DFT results

formula	space group	functional	remark	formation energy [eV/atom]
Fe6Al3InSi6	P1	GGA-PBEsol	-	-0.5
Mg5Rh4Pd	P4/mmm	PET-OMAD-S (machine-learned potential)	-	-0.5
Zn2Cr3HfN2	Cm	MACE-MPA-0 (machine-learned potential)	-	-0.4
SrLi2Se2	P-3m1	HSE06 hybrid DFT	-	-1.7
Y4SiAs2Se	I-4m2	GGA-PBEsol	-	-1.5
LaGaO3	Imma	GGA-PBEsol	-	-2.8
Ga8Se5S3	P3m1	r2SCAN+D3(BJ)	-	-0.7
fergusonite lanthanum orthoniobate	-	SevenNet-l3i5 (machine-learned potential)	doubtful	-3.1
In2AsBi	I-42d	GGA-PBEsol	-	-0.1
Al4CuAgNi	Pm	AM05	doubtful: it includes the strain energy of another functional's geometry	-0.1
Bi2Sn2Cs2I3Br9	P1	r2SCAN meta-GGA	doubtful: it includes the strain energy of another functional's geometry	-1.2
Br2ICl	C2/m	r2SCAN+D3(BJ)	-	-0.3
GaIn3P2Sb2	R3m	GGA-PBEsol	-	-0.1
AgPtO2	C2/m	mBEEF	doubtful: it includes the strain energy of another functional's geometry	-0.4
Fe2Ti5Zr6HfSe4	Cm	mBEEF	doubtful: it includes the strain energy of another functional's geometry	-0.6
Cs2HfCl5I	I4mm	PET-OMat-S+D3(BJ) (machine-learned potential)	-	-2.2
ZrHf2CN2	Immm	r2SCAN meta-GGA	-	-1.7
AuMgBaSiGe	C222_1	r2SCAN meta-GGA	-	-0.5
Au3Zn7Cu	Cm	HSE06 hybrid DFT	-	-0.2
Ti5Zr	P-62m	GGA-PBEsol	-	0.0
Ru2CaSO5	Cm	SevenNet-0 (machine-learned potential)	-	-1.3
TaTi	Cmmm	optPBE-vdW	doubtful: it includes the strain energy of another functional's geometry	0.1
Al2NbHf3	P-3m1	r2SCAN meta-GGA	-	-0.3
ZnCd4S5	I-4	HSE06 hybrid DFT	-	-0.8